| Compound | Symmetry | Functional | Density [g/cm³] | Mean distance to the nearest neighbour [Å] | Lattice constant a [Å] | Mean distance from the Hf site to its 6 nearest neighbours [Å] | measured |
|---|---|---|---|---|---|---|---|
| cubic SrHfO3 | Pm-3m | PBEsol | 7.591 | 2.218 | 4.096 | 2.048 | a = 4.08 Å (E2_1 (perovskite type)); SrHfO3 (perovskite): density 7.74 g/cm³ (from unit-cell volume) |